NbSe<sub>3</sub> (space group P2<sub>1</sub>/m, no. 11), relaxed using the r2SCAN functional, b the shortest axis and c the longest
functional: r²SCAN + Boltzmann transport with a constant mean free path
remark: this method missed its lab check; without dispersion, so weakly bound layers or chains may lie too far apart; so anisotropic that a polycrystal's value can lie far from the mean; numerically unsure, as it hardly conducts in one direction
ordinary ⟨R<sub>H</sub>⟩ (295 K, B → 0, orientation average): -63.3 ×10⁻¹⁰ m³/C

LaGa2 (space group P6/mmm), r2SCAN structure
functional: r²SCAN + Boltzmann transport with a constant relaxation time
remark: this method missed its lab check on Hall coefficients for a constant mean free path; the lattice has imaginary phonons at 295 K in one or more functionals; a component's sign depends on the scattering that is assumed
normal Hall coefficient at 295 K (low field along a, negative for n-type conduction): 3.29 ×10⁻¹⁰ m³/C
ordinary part of the weak-field Hall coefficient at 295 K for H//c (R<sub>H</sub> < 0 if electron-like): 2.27 ×10⁻¹⁰ m³/C
ordinary ⟨R<sub>H</sub>⟩ (295 K, B → 0, orientation average): 2.95 ×10⁻¹⁰ m³/C

Sr2Pd (space group Pnma), r2SCAN structure, axes b < a < c
functional: HSE06 + Boltzmann transport with a constant relaxation time
remark: the same calculation in r2SCAN missed its lab check on Hall coefficients for a constant mean free path
normal Hall coefficient at 295 K (low field along a, negative for n-type conduction): -8.21 ×10⁻¹⁰ m³/C
initial slope dρ_H/dB of the ordinary Hall resistivity for B ∥ b at 295 K (negative if electron-like): -7.35 ×10⁻¹⁰ m³/C
ordinary part of the weak-field Hall coefficient at 295 K for H//c (R<sub>H</sub> < 0 if electron-like): -15.7 ×10⁻¹⁰ m³/C
ordinary ⟨R<sub>H</sub>⟩ (295 K, B → 0, orientation average): -10.4 ×10⁻¹⁰ m³/C

rock salt YBi, DFT-r2SCAN optimised crystal structure
functional: r²SCAN with spin–orbit coupling + Boltzmann transport with a constant mean free path
remark: the same calculation in r2SCAN missed its lab check; without dispersion, so weakly bound layers or chains may lie too far apart; the mean Hall coefficient's sign depends on the scattering that is assumed
ordinary R<sub>H</sub> (295 K, B → 0): -13.5 ×10⁻¹⁰ m³/C